Calculated properties

GaInSeTe (Cm, no. 8), freestanding sheet, 2L by PET-OMAD-S+D3(BJ) (machine-learned potential) -> energy of cleavage 0.77 J m⁻²
CdZn3S4 (Amm2), (010) surface, 14.0 Å film by GGA-PBEsol -> surface energy 1.39 J m⁻²
KCu4As2 (R-3m), Zn substituting for As, 1 in 8 by GGA-PBE -> substitutional energy 0.94 eV
ordered Sb2Se1.5Te1.5 (C2/m, no. 12), freestanding sheet, 2L by DFT-LDA -> electron affinity 4.68 eV
TiGeSi2C2Sn2 (P3m1, no. 156) by r²SCAN -> total magnetic moment per atom 0.30 μB per atom
(100) monoclinic gallium(III) oxide surface, film thickness 11.9 Å by RPBE -> valence band maximum below the vacuum level 7.02 eV
(111) L12 FeNi3 surface (Pm-3m, no. 221), film thickness 6.0 Å by GGA-PBEsol -> surface energy 2.38 J m⁻²
low cristobalite (silica), (001) slab, film thickness 7.0 Å by HSE06@PBE -> computed E_g 5.41 eV; vs measured: bulk SiO2 (quartz, P3121): band gap 9.0 eV (approximate)